Calculated properties

Crystal	System	Method	Remark	σ_max (total electron-impact ionization) [Å²]
gaseous CF2I2	name: difluorodiiodomethane	binary-encounter-Bethe (BEB) theory on Hartree-Fock orbitals with an ωB97M-V threshold	this method missed its lab check	12.6